First-principles data

| crystal | system | theory | remark | result |
|---|---|---|---|---|
| pristine Cu(111) | reaction [C2H3O2]* + HfCp2Me2 → Me* + [C2H3O2]Hf(C5H5)2Me* (HfCp2Me2 = bis(cyclopentadienyl)dimethylhafnium) at a full inhibitor layer of acetic acid (bound by AcOH → C2H3O2* + ½ H2; 6.7 per nm²), 1.48 nm² cell | r²SCAN+rVV10 | - | reacting Hf-O distance at the transition state 2.12 Å; reacting Hf-C distance at the transition state 3.06 Å; reacting C-Cu distance at the transition state 3.38 Å |
| amorphous HfO2 with 6.7 OH per 100 Å² of surface | reaction [C2H3O2]* + HfCp(OMe)3 → OMe* + [C2H3O2]Hf(C5H5)(OMe)2* (HfCp(OMe)3 = (cyclopentadienyl)trimethoxohafnium) at a full inhibitor layer of acetic acid (bound by AcOH + OH* → C2H3O2* + H2O; 6.7 per nm²), less one molecule per cell,, 1.19 nm² cell | r²SCAN+rVV10 | an unconfirmed saddle; one patch of a glass that a learned potential made | reacting Hf-O distance at the transition state (shortest of 3) 1.99 Å; reacting Hf-O distance at the transition state (longest of 3) 3.29 Å |